DFT results

formula, space group, system, functional, remark, result
Mn2ZnC, R-3m, "(11-20) surface, 7.0 Å film", HISS, -, calculated bandgap 0.0 eV
Ti2PtAl3, P6_3/mmc, "neutral Ti-on-Al antisite defect, 36-atom cell", BEEF-vdW, doubtful, net spin magnetic moment per cell 6.089 Bohr magnetons
Sr2PAt, R-3m, "substitutional Si impurity at the P site, 1 in 7", HSE06, -, calculated ε(lowest unoccupied) − ε(highest occupied) 0.982 eV; net spin magnetic moment per cell 1 Bohr magnetons; maximum local spin moment 0.192 Bohr magnetons
Al2AsSb, Fdd2, -, rSCAN, doubtful, m_e* 0.33 m_e
(110)-oriented TiVO4 surface, C222_1, 13.8 Å film, WC, -, total magnetic moment per atom 0.2 μB per atom
Ta2PdS6, C2/m, "substitutional Se impurity at the S site (site 2 of 3), 1 in 18", r2SCAN+D3(BJ), -, length of lattice vector a 11.90 Å; b 3.283 Å; c 10.04 Å; average distance from the dopant site to its 3 nearest neighbors 2.546 Å; volumetric strain based on volume per atom 1.156 %
(100)-oriented Ta3TiC4 surface, I4/mmm, 4.4 Å film, PBEsol, -, calculated bandgap 0.0 eV
BiSe2, C2/m, -, SevenNet-0+D3(BJ) (machine-learned potential), -, mean atomic volume 26 A^3/atom
(010)-oriented Fe6PdNi5 surface, Cmmm, 5.3 Å film, PBEsol, -, total magnetic moment per atom 1.7 μB per atom
MgLa2, Cmcm, -, PBEsol, -, average DOS within approximately ±0.2 eV of the Fermi level 1.160 states/eV per atom
Ca2Au3Al4Si2, Cmmm, -, PBEsol, -, mean atomic volume 19 A^3/atom
Rb3K3Pd3SiC5, P31m, middle pair, LC-ωPBE, -, calculated max. energy gap near E_F 4.972 eV; calculated ε(lowest unoccupied) − ε(highest occupied) 4.972 eV